Simulation summary

the intermediate in the aqueous oxidation of the Ge-Si bond of GeH2-Si on an edge of a ten-atom cage cut from silicon and capped with H, as on a (100) face, with Si elsewhere (a cluster model of SiGe) by peracetic acid (3 further explicit waters, etchant at 1 mol/L, multistep oxidation; at this point: with the bond whole) was studied in ωB97M-V/SMD//B3LYP-D4, where its Ge-Si Wiberg bond order (bond to the leaving group) equals 0.94, its intrinsic atomic orbital charge on the central Ge equals 0.07 e and its intrinsic atomic orbital charge on the leaving Si equals 0.29 e.

the first transition state in the aqueous oxidation of the Ge-Si bond of Ge(SiH3)(OH)F-SiH3 (a cluster model of SiGe) by peracetic acid (3 further explicit waters, etchant at 1 mol/L, multistep oxidation; at this point: Si-O forms and 3 H transfers) was studied in ωB97M-V/SMD//B3LYP-D4, where its Ge-Si Wiberg bond order (bond to the leaving group) equals 0.85, its intrinsic atomic orbital charge on the central Ge equals 0.84 e and its intrinsic atomic orbital charge on the leaving Si equals 0.56 e.

the first transition state in the aqueous oxidation of the Ge-Si bond of GeH(OH)2-SiH3 (a cluster model of SiGe) by H2O2 with NH3 (3 further explicit waters, etchant at 1 mol/L, its parts already together, multistep oxidation; at this point: Si-O forms and H transfer) was studied in ωB97M-V/SMD//B3LYP-D4, where its Ge-Si Wiberg bond order (bond to the leaving group) equals 0.95, its intrinsic atomic orbital charge on the central Ge equals 0.99 e and its intrinsic atomic orbital charge on the leaving Si equals 0.47 e.